Simulation summary

rev-vdW-DF2 predicts that H2O on an otherwise clean Ni(111) surface (coverage 1.20 per nm², intact) has a shortest adsorbate–surface O–Ni distance of 2.13 Å.
rev-vdW-DF2 gives H2O adsorbed on Ni-terminated δ-Ni2Si(100) (axes b < a < c) a shortest O-Ni distance (adsorbate O, surface Ni) of 2.08 Å and a r_max(O–H), adsorbate-internal bonds of 0.98 Å.